DFT results

| formula | system | method | result |
|---|---|---|---|
| CH3 on the Al/Ni-terminated (110) surface of NiAl at an initial CO coverage of 8.5 nm⁻² | 0.94 nm² cell | rev-vdW-DF2 | shortest bond from adsorbate C to surface Al 2.03 Å; longest C-H bond length within the adsorbate 1.10 Å |
| cyclic surface species [CH2CH2CHCHCH] on the Al termination of RuAl(100) | - | rev-vdW-DF2 | shortest bond from adsorbate C to surface Al 2.23 Å; longest C-C bond length within the adsorbate 1.56 Å |
| adsorbed CH2CC on Al/Sc-terminated Al3Sc(111) | - | rev-vdW-DF2 | shortest bond from adsorbate C to surface Al 1.97 Å; shortest bond from adsorbate C to surface Sc 2.34 Å; longest C-C bond length within the adsorbate 1.41 Å; C-H bond length within the adsorbate 1.10 Å |
| CHCHCHCHCH(ads) on Al-terminated CuAl2(001), θ phase | - | rev-vdW-DF2 | shortest bond from adsorbate C to surface Al 1.94 Å; longest C-C bond length within the adsorbate 1.52 Å |